Simulation summary

At the DFT (r2SCAN) level, a (100)-oriented Ag2MgSn3Se4S4 surface in C2/m shows an IP of 5.63 eV.